Computed values

When the 197Au Mössbauer spectrum of tetragonal HfAuGa₂ [#123] is calculated with r2SCAN, the quadrupole splitting ΔEQ of Au is 1.95 mm/s, the Vzz(Au) is 18.4 ×10²¹ V/m² and the Au quadrupolar asymmetry parameter ηQ is 0.00.

When triclinic Nd₂Cu(SO₄)₂(TeO₃)₂ [#2] (T/K = 600) is calculated with r2SCAN, the phonon thermal conductivity in the a direction inside one 100 nm grain is 1.6 W m⁻¹ K⁻¹ and the κL along b in a single 100 nm grain is 1.0 W m⁻¹ K⁻¹.

We ran HSE06 with spin–orbit coupling on holes in double perovskite Ca₂InSbO₆ (remark: The holes are so heavy that they may hop rather than move in bands, which the calculation assumes) and found that its 900 K Seebeck coefficient when doped to 1e+18 carriers per cubic centimeter is 873 μV K⁻¹, its 900 K Seebeck coefficient when doped to 1e+19 carriers per cubic centimeter is 675 μV K⁻¹, its 900 K Seebeck coefficient when doped to 1e+20 carriers per cubic centimeter is 476 μV K⁻¹ and its 900 K Seebeck coefficient when doped to 1e+21 carriers per cubic centimeter is 279 μV K⁻¹.

We ran r2SCAN with HSE06 band edges on lanthanum on the barium site (La_Ba) in rhombohedral BaZr(BO₃)₂ (barium zirconium borate) [#148] (at the allowed chemical potentials that minimize its formation energy) (remark: further charges may be stable) and found that its ΔHf (EF = E_VBM + Eg/2) is -0.07 eV.

We ran r2SCAN on monoclinic Ca₂Mg₃Ir₂ [#12] and found that its Vzz(Ir) is -14.7 ×10²¹ V/m² and its Ir quadrupolar asymmetry parameter ηQ is 0.94.

We ran r2SCAN on the 193Ir Mössbauer spectrum of tetragonal Nb₂Co₂Ir [#127] and found that its quadrupole splitting ΔEQ of Ir is 2.59 mm/s, its Vzz(Ir) is 16.8 ×10²¹ V/m² and its Ir quadrupolar asymmetry parameter ηQ is 0.00.

When orthorhombic Sr₂Si₂O₅(OH)₂·H₂O [#43] (T/K = 300) is calculated with r2SCAN, the Γ_4ph as a percentage of Γ_total for heat-carrying phonons is 22.

We ran r2SCAN with spin–orbit coupling on MnRhZn2 [Fm-3m] and found that its orbital moment μL of Mn with magnetisation parallel to [1 1 −1] is 0.016 Bohr magnetons and its orbital moment μL of Mn with magnetisation parallel to [1 −1 0] is 0.017 Bohr magnetons.

We ran r2SCAN on the 193Ir Mössbauer spectrum of orthorhombic BaIrIn₃ [#62] and found that its quadrupole splitting ΔEQ of Ir is -0.34 mm/s, its Vzz(Ir) is -2.02 ×10²¹ V/m² and its Ir quadrupolar asymmetry parameter ηQ is 0.73.

When the 197Au Mössbauer spectrum of CuAuF5 [C2/c] is calculated with r2SCAN+rVV10, the quadrupole splitting ΔEQ of Au is -2.76 mm/s, the Vzz(Au) is -25.6 ×10²¹ V/m² and the Au quadrupolar asymmetry parameter ηQ is 0.30.

When tetragonal BaMnC [#129] is calculated with r2SCAN+rVV10, the ⟨q_Bader⟩(Ba) is 0.74 e, the ⟨q_Bader⟩(Mn) is 0.85 e and the ⟨q_Bader⟩(C) is -1.59 e.

When hexagonal La₆NiTe₂ [#189] is calculated with r2SCAN+rVV10, the Vzz(Ni) is 6.39 ×10²¹ V/m², the Ni quadrupolar asymmetry parameter ηQ is 0.08, the magnitude of e²qQ/h at the Ni site is 25.0 MHz, the position of the highest-frequency peak in the nickel NQR spectrum is 12.5 MHz, the Vzz(Te) is -7.55 ×10²¹ V/m² and the Te quadrupolar asymmetry parameter ηQ is 0.01.

We ran r2SCAN+rVV10 on orthorhombic C₄H₄Li₂O₆ (dilithium tartrate) [#20] and found that its phonon free energy at 1000 K is -7 meV per atom.

We ran r2SCAN on monoclinic SrAg₂GeSe₂S₂ [#5] and found that its one-dimensional r.m.s. amplitude of vibration of silver atoms at 298 K is 0.169 Å, its one-dimensional r.m.s. amplitude of vibration of strontium atoms at 298 K is 0.143 Å, its one-dimensional r.m.s. amplitude of vibration of germanium atoms at 298 K is 0.104 Å, its one-dimensional r.m.s. amplitude of vibration of selenium atoms at 298 K is 0.119 Å and its one-dimensional r.m.s. amplitude of vibration of sulfur atoms at 298 K is 0.124 Å.

When the hydrogen interstitial (Hᵢ) in tetragonal AgBiF₄ [#123] is calculated with r2SCAN with HSE06 band edges, the (+/-) CTL below the CBM is 0.77 eV.

When the rhombohedral Bi₂Te₃(0001)/hexagonal MoSe₂(0001) interface is calculated with r2SCAN+rVV10 with HSE06 band edges, the valence band offset of the film with respect to the substrate is 0.05 eV and the conduction band offset of the film with respect to the substrate is -1.25 eV.

When orthorhombic La₃MgPt₂AuIn₂ [#38] is calculated with r2SCAN, the Vzz(Pt) is 36.4 ×10²¹ V/m² and the Pt quadrupolar asymmetry parameter ηQ is 0.20.

As measured, Cu2ZnSiS4 (Pmn21) has a smallest direct gap of 3.48 eV (wurtz-stannite, single crystal, E parallel to c, extrapolated to 0 K, piezoreflectance). We ran G₀W₀@r2SCAN on wurtz-stannite CZSiS (based on the r2SCAN crystal structure) and found that its computed minimum direct band gap is 2.76 eV.

When tetragonal Y₂IrO₆ [#136] is calculated with r2SCAN with spin–orbit coupling, the μ_orb of Ir (spins ∥ c) is -0.011 Bohr magnetons and the orbital moment μL of Ir with magnetisation parallel to [1 −1 0] is -0.033 Bohr magnetons.

When an oxygen vacancy (V_O) in monoclinic BaZn₂(PO₄)₂ [#14] (at (0.44, 0.65, 0.62) on a 4e lattice site) is calculated with r2SCAN with HSE06 band edges (remark: further charges may be stable), the (2+/0) CTL above the VBM is 2.36 eV and the (2+/0) CTL below the CBM is 3.76 eV.

When the 197Au Mössbauer spectrum of hexagonal Hf₃Pt₂AuZn₃ [#189] is calculated with r2SCAN, the quadrupole splitting ΔEQ of Au is 2.25 mm/s, the Vzz(Au) is 21.2 ×10²¹ V/m² and the Au quadrupolar asymmetry parameter ηQ is 0.00.

When orthorhombic FeCoB₂ [#26] is calculated with r2SCAN with spin–orbit coupling, the magnetocrystalline anisotropy coefficient is 0.068 MJ/m³ and the magnetocrystalline anisotropy (MCA) is 0.013 meV per magnetic atom.

When the 189Os Mössbauer spectrum of orthorhombic LaOs₂B₂ [#70] is calculated with r2SCAN, the Os quadrupole interaction eQV_zz is 27.09 mm/s, the Vzz(Os) is 38.0 ×10²¹ V/m² and the Os quadrupolar asymmetry parameter ηQ is 0.44.

We ran HSE06 with spin–orbit coupling on Ag2HgGeO4 [Fmm2] and found that its undoped electrical conductivity over relaxation time along the a axis at 600 K is 0.0033 ×10¹⁸ per Ω m s, its undoped electrical conductivity over relaxation time along the a axis at 900 K is 0.084 ×10¹⁸ per Ω m s, its undoped electrical conductivity over relaxation time along the b axis at 600 K is 0.0060 ×10¹⁸ per Ω m s, its undoped electrical conductivity over relaxation time along the b axis at 900 K is 0.15 ×10¹⁸ per Ω m s, its intrinsic σ/τ along c at 600 K is 0.0032 ×10¹⁸ per Ω m s and its intrinsic σ/τ along c at 900 K is 0.083 ×10¹⁸ per Ω m s.

We ran r2SCAN on a neutral carbon vacancy (V_C) in 8H-carborundum (Wyckoff position 2b at (1/3, 2/3, 0.22), in the C-rich limit) and found that its net moment change is 0.0 Bohr magnetons.

We ran r2SCAN with spin–orbit coupling on tetragonal CoNiPd₂ [#123] and found that its magnetocrystalline anisotropy coefficient is 2.74 MJ/m³, its magnetocrystalline anisotropy (MCA) is 0.44 meV per magnetic atom, its anisotropy field Ba is 8.5 T, its dimensionless magnetic hardness (κ) is 2.30 and its BH_max limit is 129 kJ/m³.

We ran r2SCAN on a neutral Ge vacancy in Ta5GeB2 [I4/mcm] (Ge-rich) and found that its formation energy without structural relaxation is 5.16 eV.

When tetragonal Mn₂Hg₅ [#127] is calculated with r2SCAN with spin–orbit coupling, the μ_orb of Mn (spins ∥ c) is -0.032 Bohr magnetons and the orbital moment μL of Mn for spins parallel to the a axis is -0.037 Bohr magnetons.

We ran r2SCAN with spin–orbit coupling on Sc3FeAl3Ge2 [P-62m] and found that its magnetocrystalline anisotropy coefficient is 0.071 MJ/m³ and its magnetocrystalline anisotropy (MCA) is 0.067 meV per magnetic atom.

When cubic NbNi₄Pd [#216] is calculated with r2SCAN, the Curie temperature (Tc) is 59 K.

When holes in triclinic Ba₃Ga₄O₉ [#2] is calculated with r2SCAN with spin–orbit coupling (remark: The holes are so heavy that they may hop rather than move in bands, which the calculation assumes), the peak thermoelectric power factor per relaxation time at 300 K is 4.2 ×10¹⁰ W/(m K² s), the peak thermoelectric power factor per relaxation time at 600 K is 5.5 ×10¹⁰ W/(m K² s) and the peak thermoelectric power factor per relaxation time at 900 K is 5.8 ×10¹⁰ W/(m K² s).

When P4/mmm MnPd(001) on P4/nmm PrSF(001) is calculated with r2SCAN+rVV10 with HSE06 band edges (remark: this method failed a lab check: a barrier's change between two metals on one substrate; 4f levels left out), the n-type SBH is 0.02 eV and the p-type SBH is 2.06 eV.